- wurtzite-type CoO(0001) surface with a bridging OH coverage of 5.7 nm⁻² (model of the native oxide of Co), tricarbonyl(trimethylenemethane)ruthenium adsorbed on a full inhibitor layer of butylphosphonic acid (bound by BuPO3H2 → PC4H10O3* + H*; 2.8 per nm²), surface cell area 1.40 nm²: transition-state theory on optB88-vdW//r2SCAN+rVV10 (remark: not checked against measurements; this method nearly closes the oxide's gap; with estimated vibrations) Arrhenius desorption activation energy of the intact molecule at 250 °C 0.74 eV, log10[k_des,mol (s⁻¹)] at 150 °C 8.7, log10[k_des,mol (s⁻¹)] at 250 °C 10.4, log10[k_des,mol (s⁻¹)] at 350 °C 11.5